Computed values

## dehydrated amorphous SiO$_2$ with 1.4 free OH groups per nm² and strained, exposed Si atoms, reaction O-H* + Hf(NMe2)4 → O-Hf(NMe2)3* + HNMe2 (Hf(NMe2)4 = tetrakis(dimethylamido)hafnium) at a full inhibitor layer of butanethiol (bound by BuSH → C4H9S* + H*; 0.7 per nm²), 1.45 nm² supercell, gas pressure 10 Pa
transition-state theory on ωB97M-V//r2SCAN+rVV10 results
remark: not checked against measurements; from a constrained structure, not a true saddle; one patch of a glass that a learned potential made; the slab has a lower form; with estimated vibrations
log10 of the net rate per site in s⁻¹, ignoring competing reactions (150 °C): -1.6
log10 of the net rate per site in s⁻¹, ignoring competing reactions (250 °C): 1.0
log10 of the net rate per site in s⁻¹, ignoring competing reactions (350 °C): -0.1

## melt-quenched amorphous InGaZnO$_4$ (quench rate 3 K/ps), Ga atom (bonded to 4 O; 2.77 Å from the defect) at an O vacancy holding one H (charge +1; as H on metal; the missing O was bonded to 1 In, 1 Ga and 1 Zn; nearest metals In at 1.7 Å, Ga at 2.1 Å, Zn at 2.2 Å, Zn at 2.8 Å and Ga at 3.0 Å)
r2SCAN meta-GGA results
remark: not checked against measurements; a learned potential made the glass; without the cell's charged background, about 0.2 eV higher per unit of positive charge; with the core hole its sign may differ
initial-state Ga 1s binding-energy shift (relative to its element's mean in the defect-free film): 0.31 eV
initial-state Ga 1s binding-energy shift (relative to the same atom without the defect): 0.04 eV